When Cd3S2Se4Zn3 in No. 156 is calculated with PET-OMat-S (machine-learned potential), the Voigt–Reuss–Hill shear modulus is 20.42 GPa, the E_VRH is 54.12 GPa, the elastic stiffness constant C11 is 76.82 GPa, the elastic stiffness constant C12 is 38.99 GPa, the elastic stiffness constant C13 is 33.81 GPa and the elastic stiffness constant C33 is 99.04 GPa.
We ran GGA-PBEsol on Pb3MgSe2Te2 in R3m and found that its atomic volume is 28.9 Å³/atom.